## c-BN, hydrogen in an interstitial position complexed with a magnesium dopant on a boron site, charge state 0, approximately C_3v symmetry
HSE06 at r²SCAN's lattice results
bond length r(H–N) in the defect centre: 0.993 Å
H···N distance from the defect H atom to the nearest acceptor it points toward: 1.708 Å

## fluorinated rutile SnO2(110), with 9.3 F per nm², reaction Sn* + 4 F* + 3 C2H6(g) → Sn vacancy + SnF(C2H5)3(g) + 3 HF(g) at a top Sn atom (originally bonded to 5 O and 1 F), 1.29 nm² cell
HSE06-D3(BJ)//r²SCAN+rVV10 results
remark: r2SCAN+rVV10 missed its lab check on which materials etch; sensitive to the slab's thickness
overall reaction energy, normalized per atom removed: 7.53 eV

## reaction Ti(CH3)2Cp2* + H* → Ti(CH3)Cp2* + CH4* on Si-terminated TiSi(210) (axes b < c < a)
harmonic transition-state theory on rev-vdW-DF2 results
remark: this method missed its lab check on barriers
log₁₀(k_1/s⁻¹), forward step, per site with θ = 1 for each adsorbed reactant, T = 200 °C: 3.1
log₁₀(k_1/s⁻¹), forward step, per site with θ = 1 for each adsorbed reactant, T = 300 °C: 4.9
log₁₀(k_1/s⁻¹), forward step, per site with θ = 1 for each adsorbed reactant, T = 400 °C: 6.2
log10 of the backward rate constant in site⁻¹ s⁻¹ at 300 °C and unit coverages: -3.2

## reaction O2* → 2 O* on Ru(10-15) precovered with 2.2 tmm per nm², 1.35 nm² cell, tmm: trimethylenemethane
rev-vdW-DF2 results
remark: this method missed its lab check on clean surfaces' barriers; the layer rearranges into a lower form than its reference; counts from the reactant's rearranged layer; the search may have missed a lower arrangement of the layer; no saddle was found on the path
height of the proposed path's energy maximum above the individually adsorbed products: 3.58 eV